Computed values

Crystal & System & Functional & Remark & Bond distance R(F–Ti) [Å] & Height z (z = 0 at the top heavy atom of the adsorbate-free surface) [Å] \\
\hline
trimethylsilylated α-cristobalite SiO2(101) (2.4 OSiMe3/nm², 2.4 OH/nm²) & F atom (bonded to Ti; one of 4 alike) of intact adsorbed TiF4, at a coverage of 0.61/nm² & r2SCAN+rVV10 & one of several forms of this termination & 1.77 & -0.8 \\